Computed values

1. rubidium lead fluoride (Rb₂PbF₆) in P-3m1, (10-10) facet: r2SCAN meta-GGA surface energy σ 0.21 J/m2
2. Sr3Fe2TeO9 in P-3m1: r2SCAN+U net spin moment 0.00 μB per atom
3. Tm₃As₂S₃ (110) in I4/mmm: r2SCAN+rVV10 surface energy σ 0.93 J/m2
4. potassium barium copper antimonide (KBaCu₂Sb₂) in P-3m1, (11-24) facet: r2SCAN+rVV10 work function Φ 3.78 eV
5. strontium rhenium oxide (Sr₄Re₆O₁₉) in P-3m1, (0001) facet: r2SCAN meta-GGA surface energy σ 0.54 J/m2
6. copper aluminum sulfide (CuAlS₂) in P-42c: DD-r2SCANH with spin-orbit coupling offset of the lowest direct gap above the band gap computed with DD-r²SCANH 0.00 eV
7. SrCuScTe3 in Cmcm, temperature: 600, bands: hse06, carriers: electrons, doping: 19: strained cells' levels (r2SCAN, without spin-orbit coupling) deformation potential Ξ of the conduction band 1.0 eV
8. Be4BC in P4/mmm, spin-orbit: if heavy: linear response in r2SCAN λ 0.42